DFT results

* gaseous Sb(SiMe3)⁺, rearranged, cation of: (trimethylsilyl)antimony: ωB97M-V//ωB97X-D3(BJ) spin multiplicity of the ground state 2
* the gas-phase dissociative ionization e⁻ + OsF → Os⁺ + F + 2 e⁻: B2GP-PLYP-D3(BJ)//ωB97X-D3(BJ) (remark: not checked against measurements; includes a large, rough spin-orbit shift) thermochemical threshold at 0 K 12.72 eV
* reaction Ta(N(CH3)2)5(g) + 3/2 [AlI3]2(g) + 2 H2(g) → Al3Ta(s) + 5 CH3NCH2(g) + 9 HI(g): rev-vdW-DF2 (remark: this method missed its lab check, putting depositions too far uphill) ΔE_el for the reaction 15.42 eV, ΔG at 200 °C with each gas at 1 bar 7.36 eV, ΔG at 300 °C with each gas at 1 bar 5.93 eV, ΔG at 400 °C with each gas at 1 bar 4.51 eV
* Pt substituting for one Co atom at a depth of 0.9 Å in Co/Si-terminated CoSi(100): BEEF-vdW on rescaled rev-vdW-DF2 geometries (remark: the same calculation in rev-vdW-DF2 missed its lab check on pure metals) segregation energy E_seg with respect to the same type of site at a depth of 4.3 Å (negative if this site is favoured) -0.73 eV
* bare Cu2O(111) surface, ordered monolayer of the phosphonic acid C11H25O3P (R-PO(OH)2 → RPO3H* + H*, R = undecyl, H* on a surface anion), surface density 3.23 molecules per nm², 1 in each cell: rev-vdW-DF2 (remark: a non-stoichiometric surface may be more stable; includes a rearrangement of the surface) tail gauche bond count 0 per cell, average number of bonds anchoring the adsorbate to the surface 1 per molecule, O–Cu adsorption bond length (O of the molecule, Cu of the surface) 1.85 Å
* amorphous In-Ga-Zn oxide (In:Ga:Zn = 2:1:3), O atom (bonded to 1 In, 1 Ga and 2 Zn; 3.90 Å from the defect) at interstitial H (charge -1; as a hydroxyl; nearest metals Zn at 2.4 Å, Zn at 2.5 Å, In at 2.6 Å, In at 2.6 Å and In at 2.7 Å): LAK on r2SCAN geometries (remark: such values missed their lab check; a learned potential made the glass; metals trap two of the electrons, and in HSE06 such forms are almost never as stable as charge +1; includes a lasting rearrangement of the glass) C_Q (e²qQ/h) of ¹⁷O 2.03 MHz
* AlN(0001) with 3/4 ML NH2 and 1/4 ML NH3 on the top-layer Al atoms, reaction N-H* + MoOF4 → N-MoOF3* + HF, 1.00 nm² supercell: HSE06-D3(BJ)//r2SCAN+rVV10 (remark: r2SCAN+rVV10 missed its lab check on barriers; an unconfirmed saddle; includes a surface proton's move; other bonds change too; the polar slab has an unscreened field; the saddle may be that of another motion) activation energy E_a referenced to the adsorbed state 0.61 eV
* gas-phase ligand exchange SiH3N(CH3)2 + Al(N(CH3)2)3 → SiH2(N(CH3)2)2 + AlH(N(CH3)2)2: transition-state theory with Eckart tunneling on ωB97M-V//ωB97X-D3(BJ) (remark: not checked against measurements; a lower saddle may exist; overstated, as the saddle lies below the reactants) common logarithm of the limiting high-pressure reaction probability per collision at 100 °C -7.5, common logarithm of the limiting high-pressure reaction probability per collision at 200 °C -7.5, common logarithm of the limiting high-pressure reaction probability per collision at 300 °C -7.6, common logarithm of the limiting high-pressure reaction probability per collision at 400 °C -7.6
* initially bare wurtzite ZnO(10-10), after adsorbing 8.9 HCl per nm², 1.34 nm² cell: r2SCAN+rVV10 (remark: a rebuilt layer, which a real surface needn't reach) Q_Bader (mean) of added Cl bound to 2 Zn -0.59 e, average Cl–Zn bond length of added Cl bonded to 2 Zn 2.270 Å
* gas-phase ion-pair dissociation e⁻ + SiH3F → SiH2F⁺ + H⁻ + e⁻: ωB97M-V//ωB97X-D3(BJ) (remark: not checked against measurements) thermochemical threshold at 0 K 11.20 eV
* GaN:Sc (layered hexagonal, planarity enforced, 50% of all cation sites, alternate (0001) planes doped), Ga24Sc24N48 cell at its equilibrium lattice parameters: PBEsol lattice parameter a 3.535 Å, c-axis lattice parameter 4.472 Å
* Pca2₁ HfO2 with 3.12% Ca on cation sites, compensated by vacancies on 1.56% of O sites, epitaxially strained to the (001) plane of the polar phase at +3% biaxial strain, in its own lowest-energy orientation, single Hf31CaO63 SQS: LDA (remark: not checked against measurements) shortest lattice parameter of the pseudocubic cell 4.884 Å, b_pc (a_pc ≤ b_pc ≤ c_pc) 5.130 Å, largest of the three pseudocubic cell lengths 5.341 Å
* diamond cubic Si in Fd-3m, no. 227, substitutional bromine (Br_Si), q = +1, without phonon-carrier scattering: PBEsol (partly with r2SCAN force constants) + T-matrix and Boltzmann transport (remark: the same calculation in r2SCAN missed its lab check on dopants that give free carriers; rough, as its electronic state depends on the k-points) defect concentration for a 10% reduction in lattice thermal conductivity at 300 K 2.5e+18 per cm³, defect concentration for a 50% reduction in lattice thermal conductivity at 300 K 5.4e+19 per cm³
* amorphous Al2O3 with 7.2 OH per nm², Ga atom (bonded to 3 C, and to O of the surface) of intact adsorbed GaMe3, coverage 0.90 per nm²: r2SCAN+rVV10 (remark: one small patch, and a learned potential made the glass; the surface is metastable, as it has a lower form; a bond of the surface opens) minimum bond distance r_min(Ga–C) 1.97 Å, d_max(Ga–C) 1.99 Å, bond length between adsorbate Ga and surface O 2.06 Å, height along the surface normal, measured from the adsorbate-free slab's topmost heavy atom 1.1 Å
* C in Fd-3m, no. 227, substitutional niobium (Nb_C): HSE06 (remark: less sure for a partly filled d or f shell; the host's gap may be too narrow) (0/+1) defect level above the top of the valence band 2.47 eV, (0/+1) defect level below the bottom of the conduction band 2.83 eV
* gas-phase electron-impact dissociative ionization VO(NH2)2 + e⁻ → NH2⁺ + VO(NH2) + 2e⁻: PBE0-D3(BJ)//ωB97X-D3(BJ) (remark: not checked against measurements) thermochemical threshold at 0 K 15.08 eV
* gas-phase reaction [AgEt]2 → 2 AgEt: PBE0-D3(BJ) (remark: not checked against measurements) enthalpy of dissociation at 298 K 70.0 kJ mol⁻¹, reaction entropy at 298 K and 1 bar 144 J/(mol K)
* the aqueous cleavage of the Si-O bond of Si(OSiH3)2(CH3)-OSiH3 (a cluster model of a low-k organosilicate) by water (helped by H2PO4⁻), 3 further explicit waters, etchant at 1 mol/L, associative path: ωB97M-V/C-PCM//B3LYP-D4 (remark: this method missed its lab check; in ωB97M-V/SMD it lies below a neighboring minimum, so is no barrier from that side) Gibbs free energy of the second transition state (H transfer) relative to the separated reactants at 25 °C 72.4 kJ mol⁻¹
* HfZrO4 in Pc, N on O's site next to Sr on Hf's site, polar orthorhombic phase, Hf and Zr in alternate (001) planes, charge 0, at a 3-fold site of O, C1 symmetry, local vibrational mode: the only one, mainly a stretch of O-N: PBEsol at r2SCAN's lattice (remark: its lab check passed, but had no case like this) ν_harm 1019 cm-1
* RuO4* dissociation into RuO3* and O* on Al-terminated RuAl(100) with 22.3 preadsorbed Ru atoms per nm², surface cell area 1.07 nm²: rev-vdW-DF2 (remark: this method missed its lab check on clean surfaces' barriers; the surface itself rearranges; the layer rearranges into a lower form than its reference; the layer is metastable) energy of the activated complex relative to the reactant in the gas phase -7.58 eV, ΔE_TS relative to the clean surface (gas-phase reference for both) -0.45 eV
* a 3-atom W cluster on monolayer MoTe2, lowest form found, unreacted with the surface: r2SCAN+rVV10 (remark: this method missed its lab check; an atom lies within the surface; includes the cost of raising sunken adatoms to the surface; rests on an intact structure that is metastable against reacting with the surface; the flat form isn't level) cluster binding energy per atom vs. separated adatoms on the surface (positive = bound) -1.23 eV, E_detach (one atom to an isolated adatom) 0.48 eV
* bare Ru(0001), reaction W(CO)5* → W(CO)4* + CO* (further dissociation; following W(CO)6 → W(CO)5* + CO*; the grafted W is bonded to four Ru of the surface), 1.01 nm² cell: r2SCAN+rVV10 (remark: not checked against measurements; the saddle may be that of another motion) E_a from an intermediate 0.33 eV, reverse barrier height E_b,rev 0.05 eV, overall activation energy, largest rise from any state to a later one 0.33 eV
* cubic Y2O3 in Ia-3, no. 206, strontium dopant on an yttrium site (Sr_Y), Wyckoff 8a site, 6-fold coordinated by O, mean neighbour distance 2.28 Å: DD-RSH-CAM nearest-neighbour Sr–O distance, charge state +1 2.35 Å, Sr displacement from the ideal lattice site, charge state +1 0.40 Å, nearest-neighbour Sr–O distance, charge state 0 2.39 Å, Sr displacement from the ideal lattice site, charge state 0 0.09 Å, nearest-neighbour Sr–O distance, charge state -1 2.46 Å, Sr displacement from the ideal lattice site, charge state -1 0.00 Å
* amorphous InGaZnO4 surface bearing 6.9 OH groups per nm², MoO2Cl2 adsorbed on a full inhibitor layer of (dimethylamino)trimethylsilane (bound by SiMe3(NMe2) + H* → SiC3H9* + C2H7N; 3.4 per nm²), less one molecule per cell,, 1.16 nm² supercell, gas pressure 10 Pa: transition-state theory on r2SCAN+rVV10 (remark: not checked against measurements; one patch of a glass that a learned potential made; the slab has a lower form; with estimated vibrations) common logarithm of the fraction of sites occupied by the intact molecule at equilibrium at 400 °C, disregarding reactions -3.2